First-principles data

NbCuO3 (C2/m, monoclinic) (+2% (001) biaxial strain, out-of-plane dimension fixed) was studied in MACE-MPA-0+D3(BJ) (machine-learned potential), where its E_strained − E_unstrained equals 4.743 meV per atom and its mean in-plane stress (negative in compression) equals 2.740 GPa.

Be2FrBO3F2 (R32, rhombohedral) ((0001)-plane biaxial strain: -1%) was studied in BEEF-vdW, where its E_strained − E_unstrained equals 2.114 meV per atom and its mean in-plane stress (negative in compression) equals -2.104 GPa.

AlBN2 (P-4m2) (+1.5% biaxial strain in the (110) plane) was studied in LDA, where its E_strained − E_unstrained equals 5.162 meV per atom and its mean in-plane stress (negative in compression) equals 6.859 GPa.

Ca3PBr3 (Pm-3m, cubic) (uniaxially strained by -1% along [001]) was studied in WC, where its E_strained − E_unstrained equals 0.833 meV per atom and its longitudinal stress in uniaxial tension (+) or compression (−) equals -0.976 GPa.

ilmenite-type ZnGeO3 (R-3, rhombohedral) ((0001)-plane biaxial strain: +2.4%) was studied in PET-OMat-S (machine-learned potential), where its E_strained − E_unstrained equals 14.43 meV per atom and its mean in-plane stress (negative in compression) equals 9.095 GPa.

IrBa2O4 (I4/mmm, tetragonal) (+1% (110) biaxial strain, out-of-plane dimension fixed) was studied in PET-MAD-S 1.6 (machine-learned potential), where its E_strained − E_unstrained equals 2.539 meV per atom and its mean in-plane stress (negative in compression) equals 2.527 GPa.

h-BN (P63/mmc, hexagonal) (uniaxially strained by +1.2% along [1-100]) was studied in rev-vdW-DF2, where its E_strained − E_unstrained equals 3.255 meV per atom and its longitudinal stress in uniaxial tension (+) or compression (−) equals 9.835 GPa.

Te4As3PI4 (P3m1, trigonal) (uniaxially strained by +2.4% along [1-100]) was studied in r²SCAN+D3(BJ), where its E_strained − E_unstrained equals 3.144 meV per atom and its longitudinal stress in uniaxial tension (+) or compression (−) equals 1.319 GPa.

Within PET-OMAD-S (machine-learned potential), ordered In0.8Ga0.2Sb (Imm2, orthorhombic) ((001)-plane biaxial strain: +2.4%) is found to have an E_strained − E_unstrained of 6.409 meV per atom and a mean in-plane stress (negative in compression) of 1.248 GPa.

Within GFN1-xTB (tight binding), ordered InP0.75As0.25 (P3m1, trigonal) (uniaxially strained by +2.4% along [0001]) is found to have an E_strained − E_unstrained of 4.448 meV per atom and a longitudinal stress in uniaxial tension (+) or compression (−) of 2.228 GPa.

Within r2SCAN, Si2N2O (Cmc21) (-3% biaxial strain in the (010) plane) is found to have an E_strained − E_unstrained of 23.19 meV per atom and a mean in-plane stress (negative in compression) of -10.48 GPa.

Sn2GeSi5 (P-42m) (+3% uniaxial strain along [110]) was studied in PBEsol, where its E_strained − E_unstrained equals 6.924 meV per atom and its longitudinal stress in uniaxial tension (+) or compression (−) equals 2.988 GPa.

SnAlTe3 (P-31m, trigonal) (+2% (0001) biaxial strain, out-of-plane dimension fixed) was studied in r²SCAN+rVV10, where its E_strained − E_unstrained equals 8.898 meV per atom and its mean in-plane stress (negative in compression) equals 2.112 GPa.

Within PET-MAD-S 1.6+D3(BJ) (machine-learned potential), Al2BP2As (P3m1) (-0.5% biaxial strain in the (0001) plane) is found to have an E_strained − E_unstrained of 0.590 meV per atom and a mean in-plane stress (negative in compression) of -1.056 GPa.

Within PET-OMat-S (machine-learned potential), cubic BaF2 (Fm-3m) (-1.6% biaxial strain in the (110) plane) is found to have an E_strained − E_unstrained of 3.097 meV per atom and a mean in-plane stress (negative in compression) of -1.542 GPa.

Within r2SCAN, monoclinic NbAlO4 (+2% (001) biaxial strain, out-of-plane dimension fixed) is found to have an E_strained − E_unstrained of 12.97 meV per atom and a mean in-plane stress (negative in compression) of 8.405 GPa.

GeSi2C3 (Cm) (+1% biaxial strain in the (001) plane) was studied in vdW-DF2, where its E_strained − E_unstrained equals 2.860 meV per atom and its mean in-plane stress (negative in compression) equals 3.817 GPa.

Ti2Na2RbCsO6 (Amm2, orthorhombic) (uniaxial [100] strain of +3.6%, laterally clamped) was studied in r2SCAN, where its E_strained − E_unstrained equals 13.11 meV per atom and its longitudinal stress in uniaxial tension (+) or compression (−) equals 7.406 GPa.

Within Tersoff (force field), ordered Si0.5Ge0.5 (P63mc, hexagonal) ((10-10)-plane biaxial strain: -0.5%) is found to have an E_strained − E_unstrained of 0.627 meV per atom and a mean in-plane stress (negative in compression) of -0.951 GPa.

Mg3ZnO4 (Pmmm) (-3% uniaxial strain along [010]) was studied in rigid-ion Morse (force field), where its E_strained − E_unstrained equals 7.376 meV per atom and its longitudinal stress in uniaxial tension (+) or compression (−) equals -8.861 GPa.

Within N12, trirutile Bi2MgO6 (uniaxially strained by +3% along [001]) is found to have an E_strained − E_unstrained of 6.913 meV per atom and a longitudinal stress in uniaxial tension (+) or compression (−) of 5.866 GPa.

Within r2SCAN, TiSi2C3 (P3m1) (-0.5% biaxial strain in the (10-10) plane) is found to have an E_strained − E_unstrained of 0.863 meV per atom and a mean in-plane stress (negative in compression) of -2.352 GPa.

Within PET-MAD-S 1.6 (machine-learned potential), K2Li2ThO4 (C2/m) (-2.25% biaxial strain in the (001) plane) is found to have an E_strained − E_unstrained of 5.513 meV per atom and a mean in-plane stress (negative in compression) of -2.382 GPa.

Sn3Ge8Pb (P3m1, trigonal) ((11-20)-plane biaxial strain: -2.25%) was studied in optPBE-vdW, where its E_strained − E_unstrained equals 8.768 meV per atom and its mean in-plane stress (negative in compression) equals -2.272 GPa.

Within LDA, zinc-blende SiC ([110], [001] shear strain component = +0.75%) is found to have an E_strained − E_unstrained of 0.452 meV per atom and a shear stress of 1.908 GPa.

TiSiC2 (P-4m2) (-0.5% uniaxial strain along [110]) was studied in PBEsol, where its E_strained − E_unstrained equals 0.075 meV per atom and its longitudinal stress in uniaxial tension (+) or compression (−) equals -0.364 GPa.

chalcopyrite-type CuPN2 ((110)-plane biaxial strain: -0.8%) was studied in r²SCAN-L, where its E_strained − E_unstrained equals 1.710 meV per atom and its mean in-plane stress (negative in compression) equals -3.263 GPa.

Within SevenNet-0 (machine-learned potential), GaCdSbTe (R3m, rhombohedral) ((0001)-plane biaxial strain: +0.75%) is found to have an E_strained − E_unstrained of 0.560 meV per atom and a mean in-plane stress (negative in compression) of 0.364 GPa.

Within PBEsol, PbZrCaO5 (P-1, triclinic) (uniaxially strained by -1.2% along [100]) is found to have an E_strained − E_unstrained of 0.855 meV per atom and a longitudinal stress in uniaxial tension (+) or compression (−) of -1.609 GPa.

Within PET-OMat-S+D3(BJ) (machine-learned potential), Ba2SeH2 (I4/mmm) (-0.5% biaxial strain in the (100) plane) is found to have an E_strained − E_unstrained of 0.299 meV per atom and a mean in-plane stress (negative in compression) of -0.402 GPa.

rutile GeO2 (P42/mnm, tetragonal) ((110)-plane biaxial strain: -2.25%) was studied in OFR2, where its E_strained − E_unstrained equals 21.07 meV per atom and its mean in-plane stress (negative in compression) equals -16.31 GPa.

CaSnO3 (Cmcm) (-1% uniaxial strain along [100]) was studied in PET-OMat-S+D3(BJ) (machine-learned potential), where its E_strained − E_unstrained equals 1.226 meV per atom and its longitudinal stress in uniaxial tension (+) or compression (−) equals -3.215 GPa.